{"formula": "cubic perovskite KNiF3", "case": "neutral V_Ni center, 40-atom cell", "xc": "PBEsol+U", "total magnetization of the cell [μ_B]": 0.000, "maximum site-projected spin moment [μ_B]": 1.753}
{"formula": "spinel Mg2SiO4", "case": "neutral V_Mg center, 56-atom cell", "xc": "DFT (PBE)", "total magnetization of the cell [μ_B]": 2, "maximum site-projected spin moment [μ_B]": 0.189}
{"formula": "Cd2Al3CrS8", "sg": "R-3m, No. 166", "case": "neutral N_i center, 28-atom cell", "xc": "DFT (PBE)", "total magnetization of the cell [μ_B]": 5, "maximum site-projected spin moment [μ_B]": 2.623}
{"formula": "ordered Ge0.75Si0.25", "sg": "Cm, No. 8", "case": "neutral V_Ge center (site 6 of 9), 36-atom cell", "xc": "r2SCAN meta-GGA", "remark": "doubtful", "total magnetization of the cell [μ_B]": 0.250, "maximum site-projected spin moment [μ_B]": 0.034}